gas-phase reaction Zr(N(CH3)2)4 + SiH3NHSiH3 → Zr(N(SiH3)2)(N(CH3)2)3 + HN(CH3)2, second reactant: a molecular model of an imide bridge; surface modeled: silicon nitride
functional: transition-state theory with Eckart tunneling on ωB97M-V//ωB97X-D3(BJ)
remark: not checked against measurements; overstated, as the saddle lies below the reactants
log10 of the reaction efficiency k/k_coll at 100 °C in the high-pressure limit: -6.5
log10 of the reaction efficiency k/k_coll at 200 °C in the high-pressure limit: -6.6
log10 of the reaction efficiency k/k_coll at 300 °C in the high-pressure limit: -6.6
log10 of the reaction efficiency k/k_coll at 400 °C in the high-pressure limit: -6.5

yttrium telluride (YTe₃) (#63), at the r2SCAN equilibrium geometry, lattice constants ordered a < c < b
functional: DFT (r2SCAN)
remark: without dispersion, so weakly bound layers or chains may lie too far apart
ballistic conductance per unit area across the (111) plane: 0.404 ×10¹⁵ S/m²

reaction N₂H₂(g) + e⁻ → N₂H⁺(g) + H(g) + 2e⁻, parent molecule: diazene
functional: CCSD(T)//ωB97X-D3(BJ)
thermochemical threshold at 0 K: 10.84 eV

Ir(111) (clean surface), Cl atom (in Cl3Sn; bonded to Sn, and to Ir of the surface; one of 3 alike) of reacted SnCl4 (split into Cl3Sn (on Ir) and Cl (on Ir)), θ = 0.98 nm⁻²
functional: PBEsol ΔSCF on r²SCAN+rVV10 geometries
remark: not checked against measurements; other products may be lower
chemical shift of the chlorine 2p3/2 binding energy relative to chlorine bonded to tin in SnCl₄ vapour, corrected by adding the work function of the adsorbate-free surface: -2.80 eV

gaseous SbOBr3⁻, doublet, anion of: tribromooxoantimony
functional: ωB97X-D3(BJ)
minimum Hirshfeld spin population on any Br atom: 0.13
max. Hirshfeld spin on any one Br atom: 0.25

wurtzite Al0.75Sc0.25N with P on 8.33% of the anion sites, stress-free, one quasi-random Al36Sc12P4N44 cell
functional: r²SCAN+rVV10
remark: the same calculation in HSE06 missed its lab check
computed band-gap energy (counting any defect levels): 2.19 eV

Nb (#229), interstitial O (Oᵢ) diffusion, at 1 bar O₂, assuming a dilute solution and no compound formation
functional: r²SCAN+rVV10 + harmonic transition-state theory on rescaled r²SCAN geometries and vibrations
remark: the same calculation in r2SCAN missed its lab check on diffusivities; beyond the dilute limit, so only a formal value
base-10 logarithm of the permeability in atoms per meter per second at 100 °C: 61.9
base-10 logarithm of the permeability in atoms per meter per second at 400 °C: 42.2
base-10 logarithm of the permeability in atoms per meter per second at 800 °C: 33.2

B-decorated Σ3(111)/[1-10] coherent twin GB in fcc-Rh, interstitially segregated, 3.2 solute atoms per square nanometre
functional: LAK + Landauer transport
remark: the same calculation in r2SCAN missed its lab check on pure metals' clean boundaries; the solute hardly binds there; the solute's site lies off the boundary plane; may not be converged
solute-induced increase in specific grain boundary resistance: 0.0751 fΩ m²
area-normalized resistance: 0.142 fΩ m²
mean probability of electron backscattering at the interface: 24.1 %
Landauer conductance per unit area: 1.695 ×10¹⁵ S/m²

O-deficient, La-doped monoclinic HfO₂ (P21/c), 6.25% of cation sites holding La and 1.56% of O sites empty for charge neutrality, polar-phase (001) in-plane lattice, ε∥ = +3%, this phase in its lowest-energy epitaxial orientation, single quasirandom Hf₃₀La₂O₆₃ supercell
functional: HSE06 on r²SCAN+rVV10 geometries
remark: not checked against measurements
computed band-gap energy (counting any defect levels): 5.12 eV

the gas-phase silylation Rh(cod)Cp + SiH4 → Rh(SiH3)(cod) + CpH, cod: 1,5-cyclooctadiene
functional: r²SCAN-D4 on a saddle from the learned potential OrbMol-v2
remark: not checked against measurements; DFT didn't confirm this saddle
electronic energy of the transition state for step 1 of 2 on the singlet pathway relative to the separated reactants: 62.9 kJ/mol

tantalum nitride (Ta₂N) (#162), vacancy-mediated migration of Ag, on the Ta sublattice, in a pair with one Ta vacancy
functional: RPBE on r²SCAN geometries
remark: not checked against measurements; activation energies built on it missed their lab check
in-plane migration barrier, (001) plane: 3.86 eV
Em (3D), upper bound: 3.99 eV
highest saddle-point energy for solute jumps, relative to the most stable solute–vacancy pair: 0.80 eV

zinc-blende AlAs, interstitial O (Oᵢ)
functional: DD-RSH-CAM
shortest O–Al separation, defect charge 0: 1.68 Å
shortest O–Al separation, defect charge -2: 1.96 Å

N/Cu(100), most favorable site, 1.7 N atoms nm⁻²
functional: rev-vdW-DF2
height of N relative to the top atomic plane of the clean surface: 0.52 Å
shortest d(N–Cu): 1.91 Å
QTAIM charge of N: -1.04 e

amorphous SiO2 with 4.1 OH per nm², diethyl sulfide adsorbed, 1.45 nm² cell
functional: transition-state theory on optB88-vdW//r²SCAN+rVV10
remark: not checked against measurements; one patch of a glass that a learned potential made; the slab has a lower form
Arrhenius Ea for molecular desorption at 250 °C: 1.06 eV
log10 of the rate constant for non-dissociative desorption in s⁻¹ at 150 °C: 3.4
log10 of the rate constant for non-dissociative desorption in s⁻¹ at 250 °C: 5.9
log10 of the rate constant for non-dissociative desorption in s⁻¹ at 350 °C: 7.5
log10 of the rate constant for non-dissociative desorption in s⁻¹ at 450 °C: 8.6

Y-O bond breaking by HF₂⁻(aq) in Y₂O₃ modeled as an Y(OH)F(H₂O)-OY(OH)₂(H₂O) cluster, 3 additional explicit waters, etchant concentration 1 mol L⁻¹, via initial coordination of the entering ligand to the metal, not the lowest route located
functional: ωB97M-V/C-PCM//B3LYP-D4
remark: this method missed its lab check; the metal has fewer neighbors than in many solids, so may react far more easily than its film; the metal may hold too few waters; ωB97M-V's barriers on metals are below measured ones; forms with a further bridge, which can be much lower, were left out
overall free-energy barrier ΔG‡ (25 °C, largest climb from the reactants or any earlier minimum): 70.0 kJ/mol

amorphous In-Ga-Zn oxide (In:Ga:Zn = 4:2:3), O vacancy (charge +1; the missing O was bonded to 1 In, 1 Ga and 1 Zn; nearest metals Ga at 1.7 Å, In at 2.3 Å, Zn at 2.4 Å, In at 2.9 Å and Zn at 3.2 Å)
functional: HSE06 on r²SCAN geometries
remark: not checked against measurements; a learned potential made the glass; it may ionize in a larger cell; this form is never the stable one in HSE06
standard deviation of the full EPR spectrum due to In, Ga and H hyperfine splittings: 76.6 mT
second-moment width √M2 of the full In, Ga and H ESR hyperfine envelope omitting the nucleus with the largest share of M2: 32.2 mT
spin-density participation ratio normalised to a cell of about 170 atoms: 0.038